First-principles data

PBE+D3(BJ) predicts that a (100) film of SnGeO4 (about 10 Å thick ({110} on the underlying tetragonal axes), with Te for the outermost O) has a workfunction of 4.40 eV.
r2SCAN gives the (010) surface of RuVO4 in P21/c (9.5 Å film) a workfunction of 5.56 eV.
PBE gives the (010) surface plane of WTa2 in Fmmm, orthorhombic (11.5 Å film) a workfunction of 4.47 eV.
PW91 predicts that the (110) surface plane of L1₀-ordered AuAg (10.3 Å film) has a workfunction of 4.48 eV.
LDA gives the (110) surface plane of W3Ge2Si4 in C2/m, monoclinic (7.6 Å film) a workfunction of 4.54 eV.
LDA predicts that the (11-20) surface plane of SrMg2CO in P3m1, trigonal (7.5 Å film) has a workfunction of 3.13 eV.
PBEsol predicts that the (110) surface plane of vacancy-ordered double perovskite Cs2WCl6 (14.3 Å film) has a workfunction of 4.22 eV.
r2SCAN+D3(BJ) gives the (11-20) surface of ScInN2 in R-3m (4.9 Å film) a workfunction of 3.92 eV.
LDA predicts that the (100) surface plane of ordered NiGe0.5Si0.5 in P21, monoclinic (9.2 Å film) has a workfunction of 4.73 eV.
As measured, Mn (I-43m) has a work function of 3.83 eV (average of many determinations). PBE predicts that the (001) surface plane of Mn in P4132, cubic (7.4 Å film) (remark: doubtful) has a workfunction of 4.50 eV.
revPBE gives an ultrathin sheet of ordered YCI0.75Br0.25 (remark: doubtful) a workfunction of 4.25 eV.
PBE predicts that an ultrathin sheet of HfTaTe4 has a workfunction of 4.45 eV.
r2SCAN gives the (010) surface plane of TiPtSiGe in Pmc21, orthorhombic (6.5 Å film) a workfunction of 4.80 eV.
When TaAl3 (phase not stated) is measured, the work function is 3 eV (1500 K, approximate). PBE predicts that the (100) surface of D022 TaAl3 in I4/mmm (7.7 Å film) has a workfunction of 4.35 eV.
r2SCAN+rVV10 predicts that an ultrathin sheet of TiSnSe2Te2 in Pm, monoclinic (1 layer) (remark: doubtful) has a workfunction of 5.50 eV.
PBE predicts that the (001) surface plane of HfGa2-type TiAl2 (12.2 Å film) has a workfunction of 4.25 eV.
PBE predicts that the (11-20) surface plane of CoPt2NiSi2 in R3m, rhombohedral (3.9 Å film) has a workfunction of 4.66 eV.
r2SCAN gives the (010) surface plane of CoFe in Cmme, orthorhombic (7.9 Å film) a workfunction of 4.90 eV.
revPBE predicts that the (11-20) surface plane of Ti2CoCuSb2 in R3m, rhombohedral (8.4 Å film) has a workfunction of 4.20 eV.
PBE gives the (110) surface plane of CoCu2 in Fm-3m, cubic (9.8 Å film) a workfunction of 4.55 eV.
optB88-vdW gives the (010) surface of TiPtSi in Pnma (7.6 Å film) a workfunction of 4.56 eV.
r2SCAN gives the (110) surface plane of SrZn2Ag in P4/mmm, tetragonal (7.3 Å film) a workfunction of 3.01 eV.
rev-vdW-DF2 predicts that an ultrathin sheet of CrMnP2S6 in C2, monoclinic (2 layers) has a workfunction of 4.68 eV.
In the lab, NiSi (Pnma) shows a work function of 4.82 eV. r2SCAN gives the (100) surface of NiSi in Pmmn (7.4 Å film) a workfunction of 4.95 eV.
Experimentally, Sn (white tin, I41/amd) has a work function of 4.4 eV. LDA predicts that the (111) surface of Sn in Fm-3m (13.7 Å film) has a workfunction of 3.99 eV.
PBEsol predicts that the (010) surface plane of ordered NbAs0.5P0.5 in Imm2, orthorhombic (6.8 Å film) has a workfunction of 4.67 eV.
Experiment gives TiSi2 (Fddd) a work function of 4 eV (approximate mid-value of reported values). r2SCAN+rVV10 gives the (001) surface plane of C49-TiSi2 (5.3 Å film) a workfunction of 4.58 eV.
LDA gives an ultrathin sheet of TiS2 in P-3m1, trigonal (3 layers) a workfunction of 6.08 eV.
PBE gives the (001) surface plane of CoAl6 in C2/m, monoclinic (12.7 Å film) a workfunction of 4.03 eV.
PBEsol predicts that the (11-20) surface plane of Hf2Zr2CN3 in R3m, rhombohedral (8.1 Å film) has a workfunction of 3.10 eV.
RPBE predicts that a thin film exposing the (010) face of ordered W0.5Mo0.5Si2 (about 8 Å thick ({001} on the underlying tetragonal axes), with Ge for the outermost Si) has a workfunction of 4.30 eV.
PBE gives the (11-20) surface plane of TiCrC2 in R-3m, rhombohedral (8.8 Å film) (remark: doubtful) a workfunction of 4.32 eV.